Simulation summary

| Formula | Symmetry | Case | Theory | DOS within ~0.2 eV of EF [states/eV per atom] |
|---|---|---|---|---|
| (10-11)-oriented Cu3Al2 surface | #166 | 4.7 Å film | PBEsol | 0.449 |